r2SCAN meta-GGA gives V_Pt on the Si-terminated I4/mmm Pt2Si(110) surface (bulk-truncated surface, most stable termination) (remark: this method missed its lab check on pure metals' adatoms; may not be converged with the cell's size) a migration barrier (across [-110]) of 1.21 eV and an activation energy of diffusion, formation plus migration (across [-110], stoichiometric crystal at 300 °C) of 1.68 eV. PBEsol on r²SCAN geometries gives In migration by the vacancy mechanism in Nb4N3 (space group I4/mmm) (on Nb's site, paired with a vacancy of Nb) (remark: not checked against measurements; activation energies built on it missed their lab check) a migration barrier (within the (001) plane) of 3.92 eV, a upper bound on the migration barrier (in all three dimensions) of 4.40 eV and a top of the highest hop in which the guest moves (above the lowest guest-vacancy pair) of 2.73 eV. PBEsol on r²SCAN geometries gives vacancy-assisted antimony migration in hafnium nitride (HfN) (space group Fm-3m) (on the Hf sublattice, in a pair with one Hf vacancy) (remark: not checked against measurements; activation energies built on it missed their lab check) a migration barrier (in all three dimensions) of 4.64 eV and a top of the highest hop in which the guest moves (above the lowest guest-vacancy pair) of 4.99 eV. RPBE on r²SCAN geometries predicts that Sb migration by the vacancy mechanism in AuAl2 (space group Fm-3m) (on Al's site, paired with a vacancy of Al) (remark: not checked against measurements; activation energies built on it missed their lab check) has a migration barrier (in all three dimensions) of 0.97 eV and a top of the highest hop in which the guest moves (above the lowest guest-vacancy pair) of 0.97 eV. optB86b-vdW on r²SCAN geometries gives chromium hopping between interstitial positions in iridium monosilicide (IrSi) (space group Pnma) (c > a > b) (remark: not checked against measurements) a migration barrier (along [010]) of 2.03 eV, a migration barrier (within the (100) plane) of 2.03 eV, a migration barrier (in all three dimensions) of 2.11 eV and a solution energy at the highest saddle (against bulk Cr) of 3.75 eV. r2SCAN meta-GGA predicts that diffusion of the Ta vacancy along the Σ7 (21-30) twin boundary in WC-type TaN (remark: not checked against measurements) has a migration barrier (along [0001]) of 1.60 eV, a migration barrier (along [4-510]) of 4.14 eV, a migration barrier in the easiest direction minus the bulk's of -0.45 eV and a migration barrier in the easiest direction minus the bulk's, plus the segregation energy of -0.48 eV. r2SCAN meta-GGA gives Os migration by the vacancy mechanism in TiAl3 (space group I4/mmm) (starting from Os on Al's site and a vacancy of Al, whose lowest pair has Os moved to Ti's site) (remark: not checked against measurements; activation energies built on it missed their lab check) a migration barrier (within the (001) plane) of 1.76 eV, a upper bound on the migration barrier (in all three dimensions) of 2.17 eV and a top of the highest hop in which the guest moves (above the lowest guest-vacancy pair) of 1.76 eV. RPBE on r²SCAN geometries predicts that La migration by the vacancy mechanism in NbC (space group Fm-3m) (on Nb's site, paired with a vacancy of Nb) (remark: not checked against measurements; the ideal crystal is unstable in this method; an upper bound; activation energies built on it missed their lab check) has a migration barrier (in all three dimensions) of 4.32 eV and a top of the highest hop in which the guest moves (above the lowest guest-vacancy pair) of 3.36 eV. RPBE gives diffusion of the pair of substitutional Cu and a vacancy on Si sites in bulk tetragonal MoSi2 (remark: the same calculation in r2SCAN missed its lab check) a migration barrier of 0.49 eV. DFT (PBEsol) predicts that diffusion of the pair of substitutional Ta and a vacancy on Si sites along the coincidence interface of tetragonal MoSi2(110) with Ti-terminated TiN(111) (matched at 4:9 surface cells, rotated by 0.1°, TiN strained by 0.9% and 0.6%) (remark: the same calculation in r2SCAN missed its lab check; an idealized interface) has a migration barrier (along [-111]) of 2.11 eV, a migration barrier (in the plane, perpendicular to [-111]) of 2.11 eV and a migration barrier in the easiest direction minus the bulk's of 0.87 eV. r2SCAN meta-GGA predicts that diffusion of the pair of substitutional Cu and a vacancy on Al sites along the Σ5 (310)[001] symmetric tilt grain boundary in CsCl-type RhAl (remark: not checked against measurements) has a migration barrier (along [001]) of 1.32 eV, a migration barrier (along [1-30]) of 4.49 eV, a migration barrier in the easiest direction minus the bulk's of -1.16 eV and a migration barrier in the easiest direction minus the bulk's, plus the segregation energy of -1.45 eV. HSE06 hybrid DFT predicts that N migration by the interstitial mechanism in wurtzite BeO (space group P63mc) (path: the lowest for long-range travel, charge -1) (remark: not checked against measurements) has a migration barrier of 1.88 eV, a migration volume (positive if pressure raises the barrier) of -0.1 Å³, a slope of the migration barrier with tensile biaxial strain in the (001) plane of -124 meV/%, a slope of the migration barrier with tensile strain under uniaxial stress along [100] (minimum over orientations) of -111 meV/% and a slope of the migration barrier with tensile strain under uniaxial stress along [100] (maximum over orientations) of 83 meV/%. RPBE predicts that diffusion of the pair of substitutional F and a vacancy on N sites along the Σ5 (310)[001] symmetric tilt grain boundary in rock-salt TiN (remark: not checked against measurements) has a migration barrier (along [001]) of 2.88 eV, a migration barrier (along [1-30]) of 2.39 eV, a migration barrier in the easiest direction minus the bulk's of -0.23 eV and a migration barrier in the easiest direction minus the bulk's, plus the segregation energy of -1.98 eV. r2SCAN meta-GGA predicts that diffusion of the pair of substitutional S and a vacancy on Sc sites in bulk L12 Al3Sc (remark: not checked against measurements; a path might leave an antisite behind; may depend on the cell's width) has a migration barrier of 3.22 eV. DFT (PBEsol) gives diffusion of the pair of substitutional Al and a vacancy on Si sites along the Σ11 (113)[1-10] symmetric tilt grain boundary in fluorite NiSi2 (remark: not checked against measurements) a migration barrier (along [1-10]) of 2.07 eV, a migration barrier (along [33-2]) of 2.55 eV, a migration barrier in the easiest direction minus the bulk's of 0.76 eV and a migration barrier in the easiest direction minus the bulk's, plus the segregation energy of 0.03 eV. RPBE on r²SCAN geometries predicts that germanium hopping between interstitial positions in titanium diboride (TiB2) (space group P6/mmm) (remark: not checked against measurements) has a migration barrier (within the (001) plane) of 3.47 eV, a upper bound on the migration barrier (in all three dimensions) of 3.71 eV, an energy of the true interstitial above the lowest form, where it takes a host atom's site of 2.75 eV and a migration barrier as a true interstitial, never resting on a host atom's site of 0.72 eV. RPBE on r²SCAN geometries gives vacancy-assisted cadmium migration in pentatitanium trisilicide (Ti5Si3) (space group P6_3/mcm) (on the Ti sublattice, in a pair with one Ti vacancy) (remark: not checked against measurements; an upper bound; activation energies built on it missed their lab check) a migration barrier (along [001]) of 2.55 eV, a upper bound on the migration barrier (in all three dimensions) of 3.37 eV and a top of the highest hop in which the guest moves (above the lowest guest-vacancy pair) of 1.02 eV. PBEsol on r²SCAN geometries predicts that gallium hopping between interstitial positions in dinickel silicide (Ni2Si) (space group Pnma) (c > a > b) (remark: not checked against measurements; a lower path may be missing) has a migration barrier (along [010]) of 1.28 eV, a migration barrier (in all three dimensions) of 1.48 eV, a solution energy at the highest saddle (against bulk Ga) of 4.89 eV and a migration barrier as a true interstitial, never resting on a host atom's site of 0.64 eV. r2SCAN meta-GGA gives Ag migration by the interstitial mechanism in VN (space group P-6m2) (remark: not checked against measurements; a lower path may be missing) a migration barrier (in all three dimensions) of 1.26 eV, a solution energy at the highest saddle (against bulk Ag) of 16.62 eV and a migration barrier as a true interstitial, never resting on a host atom's site of 1.00 eV. r2SCAN meta-GGA gives vacancy-assisted gold migration in TiTaN2 (space group I4_1/amd) (ordered-alloy cell, substitutional defect at N as a complex with a N monovacancy) (remark: not checked against measurements; activation energies built on it missed their lab check) a migration barrier (along [010]) of 2.84 eV, a upper bound on the migration barrier (in all three dimensions) of 2.89 eV and a top of the highest hop in which the guest moves (above the lowest guest-vacancy pair) of 2.16 eV. r2SCAN meta-GGA gives diffusion of the interstitial F along the (101) twin boundary in C54 TiSi2 (with a the shortest axis and c the longest) (remark: not checked against measurements) a migration barrier (along [010]) of 1.03 eV and a migration barrier (along [-101]) of 0.87 eV. PBEsol on r²SCAN geometries gives vacancy-assisted chromium migration in dititanium nitride (Ti2N) (space group P4_2/mnm) (on the Ti sublattice, in a pair with one Ti vacancy) (remark: not checked against measurements; activation energies built on it missed their lab check) a migration barrier (within the (001) plane) of 2.81 eV, a upper bound on the migration barrier (in all three dimensions) of 2.81 eV and a top of the highest hop in which the guest moves (above the lowest guest-vacancy pair) of 2.81 eV. r2SCAN meta-GGA gives diffusion of the pair of substitutional Ti and a vacancy on Ni sites along the Σ3 (111)[1-10] symmetric tilt grain boundary in CsCl-type NiAl (remark: not checked against measurements; the defect's lowest form includes an antisite, and might come apart; a path might leave an antisite behind; a lower path may exist) a migration barrier (along [1-10]) of 2.57 eV, a migration barrier (along [11-2]) of 2.57 eV, a migration barrier in the easiest direction minus the bulk's of -0.30 eV and a migration barrier in the easiest direction minus the bulk's, plus the segregation energy of -1.56 eV. RPBE predicts that diffusion of the pair of substitutional As and a vacancy on Si sites along the (110) twin boundary in MnP-type NiSi (remark: not checked against measurements) has a migration barrier (along [001]) of 1.80 eV, a migration barrier (along [1-10]) of 1.80 eV, a migration barrier in the easiest direction minus the bulk's of 0.41 eV and a migration barrier in the easiest direction minus the bulk's, plus the segregation energy of -0.28 eV. r2SCAN meta-GGA gives diffusion of the Al self-interstitial along the coincidence interface of RuAl(110) with N-terminated TiN(111) (matched at 13:21 surface cells, rotated by 11.3°, TiN strained by 1.7% and -1.2%) (remark: this method missed its lab check; an idealized interface) a migration barrier (along [001]) of 1.84 eV and a migration barrier (along [1-10]) of 1.84 eV. optB86b-vdW on r²SCAN geometries predicts that vacancy-assisted rhenium migration in niobium disilicide (NbSi2) (space group P6_222) (on the Nb sublattice, in a pair with one Nb vacancy) (remark: not checked against measurements; activation energies built on it missed their lab check) has a migration barrier (along [001]) of 5.11 eV, a upper bound on the migration barrier (in all three dimensions) of 5.26 eV and a top of the highest hop in which the guest moves (above the lowest guest-vacancy pair) of 5.04 eV. r2SCAN meta-GGA gives diffusion of the pair of substitutional C and a vacancy on Si sites along the coincidence interface of tetragonal WSi2(110) with Ti-terminated TiN(111) (coincidence-site match of 4:9 surface cells, θ = 0.2°, TiN strain 1.2%, 0.4%) (remark: this method missed its lab check; an idealized interface) a migration barrier (along [-111]) of 2.02 eV, a migration barrier (in the plane, perpendicular to [-111]) of 2.02 eV, a migration barrier in the easiest direction minus the bulk's of 0.29 eV and a migration barrier in the easiest direction minus the bulk's, plus the segregation energy of -1.01 eV. RPBE on r²SCAN geometries gives vacancy-assisted hafnium migration in RuTi (space group Pm-3m) (on the Ti sublattice, in a pair with one Ti vacancy) (remark: not checked against measurements; activation energies built on it missed their lab check) a migration barrier (in all three dimensions) of 2.58 eV and a top of the highest hop in which the guest moves (above the lowest guest-vacancy pair) of 2.58 eV. r2SCAN meta-GGA predicts that Vac_La-mediated Be_La diffusion in hexagonal lanthanum oxide (space group P-3m1) (path: the lowest for long-range travel within one plane, charge -4) (remark: the pair may not be bound; not checked against measurements) has a migration barrier of 0.80 eV. r2SCAN meta-GGA predicts that In migration by the vacancy mechanism in Mo3Al (space group Pm-3n) (on Mo's site, paired with a vacancy of Mo) (remark: not checked against measurements; an upper bound; activation energies built on it missed their lab check) has a migration barrier (along [010]) of 4.12 eV, a upper bound on the migration barrier (in all three dimensions) of 4.42 eV and a top of the highest hop in which the guest moves (above the lowest guest-vacancy pair) of 2.70 eV. RPBE on r²SCAN geometries predicts that Ga migration by the vacancy mechanism in Ni3Si (space group Pm-3m) (on Ni's site, paired with a vacancy of Ni) (remark: not checked against measurements; an upper bound; activation energies built on it missed their lab check) has a migration barrier (in all three dimensions) of 0.89 eV and a top of the highest hop in which the guest moves (above the lowest guest-vacancy pair) of 0.60 eV. optB86b-vdW on r²SCAN geometries gives iron hopping between interstitial positions in ditungsten nitride (W2N) (space group I4_1/amd) (remark: not checked against measurements; the host's order may not be its lowest; a lower, disordered structure isn't counted) a migration barrier (in all three dimensions) of 1.64 eV and a solution energy at the highest saddle (against bulk Fe) of 5.28 eV.